Simulation summary

Sn incorporated on the Hf sublattice (site 3 of 5) in monoclinic Hf4InN [#10] (with 6.25% tin) was studied in v2-sregTM (remark: doubtful: the average over energy may be far from the value at the Fermi level itself, and can even change the other way), where its average DOS within approximately ±0.4 eV of the Fermi level equals 0.580 states/eV per atom.
Within SOGGA, a neutral vacancy on the Al sublattice (12-fold site) in hexagonal BaPt4Al6 [#187] (33-site supercell) is found to have an average DOS within approximately ±0.4 eV of the Fermi level of 0.392 states/eV per atom.